Calculated properties

## HfN (Fm-3m), Br trapped at a vacancy of N, Br coordination: 6 Hf + 12 N
r²SCAN results
remark: not checked against measurements; the small cell strains the interstitial, raising its energy
binding energy of interstitial Br to the vacancy (positive if they attract, without zero-point energy): 5.67 eV
binding energy of interstitial Br to the vacancy (positive if they attract, with zero-point energy): 5.67 eV